Calculations on VMo3Se7Te (space group P3m1) with rVV10 yield a bulk elastic modulus of 47 GPa.

With PBEsol, we obtain for Ag5Pd2La4 (space group P2/m) a bulk elastic modulus of 69 GPa.

With r2SCAN, we obtain for Sn2Al3PdMg3 (space group P-62m) a bulk elastic modulus of 68 GPa.

Calculations on SiSnBi (space group Cm) with r2SCAN yield a bulk elastic modulus of 26 GPa.